First-principles data

AgCu2PS4 (I-42m), interstitial H
functional: r2SCAN with HSE06 band edges
emission bandwidth at 300 K for hole capture by a center of charge 0: 0.40 eV

tetragonal AgCu2PSe4 (No. 121), vacancy on the Ag sublattice
functional: r2SCAN with HSE06 band edges
(0/-) thermodynamic transition level above the valence band edge: 0.04 eV
(0/-) thermodynamic transition level below the conduction band edge: 1.21 eV

HgInAsSe (R3m), Mg on In's site, in the growth that favours it most
functional: r2SCAN+rVV10 with HSE06 band edges
ΔHf (EF = E_VBM + Eg/2): 1.66 eV

(110) cubic La3Au3Sb4 surface (No. 220), top layer half a layer of Sb, then LaAu
functional: r2SCAN+rVV10
occupied surface-state energy relative to the VBM: 0.19 eV
bulk CBM minus lowest unoccupied surface-state energy: 0.22 eV
direction-averaged surface stress (tensile positive): 1.7 N/m

orthorhombic MgHg2S3 (No. 44), vacancy on the Hg sublattice, in the growth that favours it most
functional: r2SCAN+rVV10 with HSE06 band edges
remark: further charges may be stable
ΔHf (EF = E_VBM + Eg/2): 2.01 eV

Ga2Ti7O6 (C2/m), dilute Bi solute
functional: r2SCAN
remark: it replaces Ga; with a chemical potential of -0.45 eV for the replaced atom
impurity solution energy relative to its pure element: 1.81 eV

pyrite-type RuS2 (Pa-3), Cl on S's site
functional: r2SCAN with HSE06 band edges
no-phonon line energy for hole trapping by the defect in charge state 0: 1.43 eV
E_rel (h⁺ capture at q = 0): 0.19 eV
mean phonon energy ħω for hole capture at q = 0: 37 meV
lower bound on the Huang–Rhys factor S for hole capture in charge state 0: 5.1
classical NMP hole-capture barrier (initial charge state 0): 2.00 eV
Eem (radiative h⁺ capture, initial charge 0): 1.24 eV

PS2 (C2)
functional: HSE06
calculated 1L band gap: 3.24 eV

wurtzite InN (P63mc), Zn on In's site, in equilibrium with the phases into which the crystal would decompose
functional: r2SCAN with HSE06 band edges
E_f(q = 0, EF = E_VBM): 2.12 eV
E_f(q = -1, EF = E_VBM): 2.21 eV

(001) triclinic Pd(AsF6)2 surface (No. 2), top layer F, then F, F and As
functional: r2SCAN+rVV10
surface energy: 0.12 J/m²

Mg2(BO3)F (Pnma), (111) surface, ending in half a plane of Mg2B2O6 over F
functional: r2SCAN
B surface-atom displacement along the outward normal, referenced to the slab center: -0.06 Å
Mg surface-atom displacement along the outward normal, referenced to the slab center: -0.56 Å

(10-10) hexagonal ZnS surface, top layer ZnS, then ZnS, from the bulk band edges
functional: r2SCAN
ionization energy: 6.34 eV
measured: ZnS (phase not stated): ionisation energy 7.5 eV (photothreshold)